crystal; space group; theory; bulk modulus B0 [GPa]
Bi4Ge3O12; I-43d; RPBE; 33